First-principles data

According to PBEsol, NaLuP$_2$O$_6$ [R3] has an E$_{form}$ of -2.31 eV per atom.

According to PBEsol, CuPdAs [F-43m] has an E$_{form}$ of -0.09 eV per atom.

At the PBEsol level, Ta$_6$IrPd [I4/mmm] shows an E$_{form}$ of -0.23 eV per atom.

According to PBEsol, SrGeCl6 [Fm-3m] has an E$_{form}$ of -1.33 eV per atom.

At the r2SCAN level, Ti$_3$WRu$_2$ [P4/mmm] shows an E$_{form}$ of -0.54 eV per atom.

According to optPBE-vdW, Ag3TeO4F [P-43m] has an E$_{form}$ of -0.70 eV per atom.

At the r2SCAN level, Zr$_3$Ti$_3$Zn$_2$Si [P$\bar{6}$2m] shows an E$_{form}$ of -0.38 eV per atom.

When AlP (F-43m) is measured, the formation enthalpy is -164.5 kJ/mol, or -0.8525 eV/atom (298 K, relative to white phosphorus). At the PBEsol level, AlP [P4$_2$/mnm] shows an E$_{form}$ of -0.50 eV per atom.